r²SCAN+rVV10 predicts that the etch step (*N)(*O)2Si(NH2) + H2O(g) → (*N)(*O)2Si(OH) + NH3(g) (H2O replacing NH2) on amorphous Si₂N₂O terminated with 1.7 NH₂, 3.4 OH and 3.4 NH groups per nm² (at the Si that starts bonded to O at 1.63, O at 1.64, N at 1.71 and N at 1.72 Å, whose 1.71 Å bond breaks, 1.18 nm² cell) (remark: one patch of a glass that a learned potential made; one site of one small amorphous model; the surface is metastable, as it has a lower form) has a TS Hirshfeld charge (reacting N atom) of -0.17 e, a TS Hirshfeld charge (reacting O atom) of -0.28 e and a TS Hirshfeld charge (reacting H atom) of 0.10 e.